At the HSE06 ΔSCF on r2SCAN+rVV10 geometries level, a surface Ge atom (bonded to H and 2 Ge, and to S of the adsorbate; 0.1 Å above the adsorbate-free surface's top heavy atom) beside adsorbed atomic S on H:Si0.5Ge0.5(100)-(2×1) with both atoms of every dimer singly H-terminated (coverage 0.82 per nm²) (remark: its lab check passed, but had no case like this; one random arrangement of the alloy; a 3p hole stands in for the 3d one; a bond of the surface opens) shows a core-level Ge 3d5/2 binding energy (from the vacuum level of the adsorbate-free surface, calibrated to one measured line) of 34.39 eV and a core-level Ge 3d5/2 binding-energy shift (relative to the substrate's own line) of 0.71 eV.
According to HSE06 ΔSCF on r2SCAN+rVV10 geometries, a surface Ge atom (bonded to 3 Ge, and to Hf of the adsorbate; 0.4 Å below the adsorbate-free surface's top heavy atom) beside intact adsorbed HfCp(NMe2)3 on clean Ge(100)-p(2×2) with buckled dimers (coverage 0.78 per nm²) (remark: its lab check passed, but had no case like this; partly dissociated, with a bond stretched by over 18%; a 3p hole stands in for the 3d one) has a core-level Ge 3d5/2 binding energy (from the vacuum level of the adsorbate-free surface, calibrated to one measured line) of 33.22 eV and a core-level Ge 3d5/2 binding-energy shift (relative to the substrate's own line) of -0.60 eV.